DFT results

When the (11-20) surface plane of ruthenium silicide RuSi7 (No. 148) is calculated with r²SCAN, the surface energy σ is 1.3 J/m2.

We ran r²SCAN on the (100) surface of K2WO3(TeO3) (P213) (remark: perhaps lowered by a distortion) and found that its surface energy σ is 0.4 J/m2.